Computed values

Compound  System  Functional  Remark  ΔE_bulk of the parent phase relative to the m-phase (P21/c) [meV per cation]
isolated ZrO2(111) slab of 5 cation planes built from the cubic P-43m phase  45 Å² surface cell, 2 H2O added to each of the top and bottom faces  r2SCAN on r2SCAN+rVV10 geometries  not checked against measurements  112.2